tricesium hexafluoroscandate (space group P4/mnc) was studied in DFT-r2SCAN, where its formation energy equals -3.5 eV/atom. Within DFT-r2SCAN, the gadolinium plutonium oxide GdPuO4 (space group I41/amd) is found to have a formation energy of -3.4 eV/atom.